According to PBEsol, Fe2 N1 Ni1 Pt1 in P4/mmm (at a pressure of 10 GPa) has a bulk modulus K of 289 GPa.

According to SevenNet-l3i5 (machine-learned potential), Ca5Te4Se in C2/m has a bulk modulus K of 36 GPa.

According to SevenNet-0 (machine-learned potential), F2 H1 Li1 in R-3m has a bulk modulus K of 40 GPa.

At the r2SCAN level, CdZn3S3Se in Cm shows a bulk modulus K of 69 GPa.

At the PET-MAD-S 1.6 (machine-learned potential) level, TiAgGe2 in P4/nmm shows a bulk modulus K of 106 GPa.

According to EAM (force field), Co2 Pt7 in Fmmm has a bulk modulus K of 279 GPa.

At the PET-OMAD-S (machine-learned potential) level, C4 Nb1 Sc1 Zr2 in P-1 shows a bulk modulus K of 216 GPa.

According to PBEsol, Cr1 Cu1 Mn2 in Fm-3m (remark: doubtful: the cell is unstable against strain in DFT) has a bulk modulus K of 169 GPa.

At the r2SCAN level, CuAlSiTe4 in I-4 shows a bulk modulus K of 36 GPa.

According to PET-OMat-S (machine-learned potential), V5Au7 in C2/m has a bulk modulus K of 137 GPa.

At the AM05 level, Au7Ge in Fm-3m shows a bulk modulus K of 155 GPa.

At the MACE-MPA-0 (machine-learned potential) level, As2 Ge1 Ni7 in I4/mmm shows a bulk modulus K of 168 GPa.

At the HSE06 level, Cs2 H6 Si1 in Fm-3m shows a bulk modulus K of 16 GPa.

At the r2SCAN level, La2 Mg1 S6 Si1 in R-3 shows a bulk modulus K of 69 GPa.

At the SevenNet-0 (machine-learned potential) level, As1 B2 In1 N1 P1 in Pm shows a bulk modulus K of 103 GPa.

According to PBEsol, TiCo3B2 in P6/mmm has a bulk modulus K of 269 GPa.